First-principles data

crystal  symmetry  case  method  remark  electron affinity [eV]  measured
tin(II) sulfide  P4/nmm  (001) face, film 17.2 angstroms in thickness  DFT-LDA  -  3.72  SnS (Pnma): electron affinity 3.65 eV (single crystal, 300 K, XPS and IPES)
PtCa2O4  Pbam  (100) face, film 5.7 angstroms in thickness  HISS+SOC  -  3.50  -
VNICl3  -  sulfur on the chlorine site (site 3 of 3) in a sheet, with 8.33% sulfur  optPBE-vdW  doubtful  6.27  -
Rb2Se5  C2/m  (010) face, film 17.0 angstroms in thickness  WC  -  3.77  -
CdInSbSe  R3m  (11-20) surface, 13.4 Å film  LAK  -  3.96  -
ordered LaP0.2As0.8  Immm  (010) face, film 9.1 angstroms in thickness  r2SCAN+D3(BJ)-ATM  -  3.65  -
NaPSe3  P-1  (100) face, film 11.8 angstroms in thickness  PBEsol+D3(BJ)  -  4.10  -
Cd6SSe5  P31m  (10-10) surface, 6.4 Å film  HSE12s  -  3.80  -
Al2GaN2P  P3m1  (11-20) face, film 8.3 angstroms in thickness  HSE  -  3.76  -
zinc-blende beryllia  -  (110) face, film 8.1 angstroms in thickness  LAK  -  1.21  BeO (P63mc): electron affinity 1.5 eV
MgBaS2  Pnma  (001) face, film 20.7 angstroms in thickness  r²SCAN  -  3.30  -
ZnCsI3  C2/m  (110) face, film 8.2 angstroms in thickness  r²SCAN  -  2.12  -
ZnLiRbO2  I-4m2  (100) face, film 7.0 angstroms in thickness  PBEsol+D3(BJ)  -  2.58  -
TlLaSeTe  R3m  (11-20) face, film 4.5 angstroms in thickness  GGA-PBEsol  -  2.74  -
BiAlSr2O6  I4/m  (100) face, film 5.6 angstroms in thickness  r2SCAN+rVV10  -  4.03  -
GaIn2PSb2  I-4m2  (100) face, film 8.7 angstroms in thickness  HSE  -  3.79  -
TaSr2N3  C2/c  (001) face, film 6.2 angstroms in thickness  GGA-PBEsol  -  2.35  -
InTl4Br5  I4/m  (110) face, film 22.0 angstroms in thickness  vdW-DF2  -  3.19  -
caesium hexachloroosmate(IV)  Fm-3m  (110) face, film 10.8 angstroms in thickness  r²SCAN  -  5.27  -
ordered Cd0.5Zn0.5S  Pmn21  (110) face, film 6.8 angstroms in thickness  rev-vdW-DF2  -  4.11  -
HgAg2GeSe2Te2  Fmm2  (110) face, film 6.1 angstroms in thickness  r²SCAN  doubtful: the cells may differ in a second way, such as a distortion that only some of them made, so their differences needn't come from the stated change  4.33  -
AcFI2  -  two-dimensional structure  TASK  -  2.17  -
HgKS  C2/m  (001) face, film 21.3 angstroms in thickness  r2SCAN+rVV10  -  1.94  -
AlIn3ScN5  Imm2  (100) face, film 6.9 angstroms in thickness  DFT-LDA  -  4.45  -